First-principles data

r²SCAN predicts that an O atom (bonded to 4 Zn; 2.95 Å from the defect) at interstitial H (charge -1; as a hydroxyl; nearest metals Zn at 2.2 Å, Zn at 2.4 Å, Zn at 2.5 Å, Zn at 2.5 Å and Zn at 2.6 Å) in amorphous InZnO_x (In/Zn = 1/2) (remark: such values missed their lab check; a learned potential made the glass; it may ionize in a larger cell; metals trap two of the electrons, and in HSE06 such forms are almost never as stable as charge +1; includes a lasting rearrangement of the glass) has a C_Q(¹⁷O) of -2.51 MHz and a quadrupolar asymmetry of 0.56.
LAK on r2SCAN geometries gives an O atom (bonded to 2 Ga and 1 Zn; 2.62 Å from the defect) at an O vacancy holding one H (charge -1; as H on metal; the missing O was bonded to 3 Ga; nearest metals Ga at 1.2 Å, Ga at 1.8 Å, Ga at 2.8 Å, Ga at 2.9 Å and Zn at 3.5 Å) in amorphous GaZnO_x (Ga/Zn = 2/1) (remark: such values missed their lab check; a learned potential made the glass; metals trap two of the electrons) a C_Q(¹⁷O) of 5.04 MHz.